Simulation summary

* Mo2Se3Te (P3m1), P3m1 order with 15% unlike pairs: LDA (remark: doubtful: it includes the strain energy of another functional's geometry) E − E(P3m1 order, 6% unlike pairs) -0.041 meV atom⁻¹